First-principles data

Within OFR2, the Co-Pt-Ni compound Co₂PtNi (space group P4/mmm) (-2.4% biaxial strain parallel to (001), zero out-of-plane strain) is found to have a magnetic moment per atom of 1.14 Bohr magnetons per atom.
the Rh-In compound Rh₇In (space group Fm3̄m) was studied in PET-OMat-S (machine-learned potential), where its longitudinal wave velocity of the polycrystalline aggregate equals 5.603 km/s, its isotropic aggregate V_S equals 3.089 km/s and its Debye temperature derived from elastic moduli equals 418.4 K.